First-principles data

According to LDA, WAu$_{5}$ (Cmmm, no. 65) (on the lattice of WIr5) has a density of states within about 0.2 eV of the Fermi level of 0.914 states/eV per atom.